Calculated properties

Q: What does HSE06-D3(BJ)//r²SCAN+rVV10 give for the reaction O-GaEt2* + H2 → O-GaHEt* + C2H6 (co-reactant's ligand exchange; following O-H* + GaEt3 → O-GaEt2* + C2H6; the grafted Ga is bonded to one O and one OH of the surface) on α-cristobalite SiO2(101) slab with 4.9 single Si–OH groups per square nanometer of surface (simulation cell of area 1.63 nm²) (remark: r2SCAN+rVV10 missed its lab check on barriers)?
A: The activation barrier (from the adsorbed state) is 1.80 eV, the transition-state energy (relative to the separated reactants) is 1.71 eV, the reverse barrier (from the adsorbed products) is 2.43 eV and the overall barrier (largest rise from any state to a later one, desorption included) is 1.80 eV.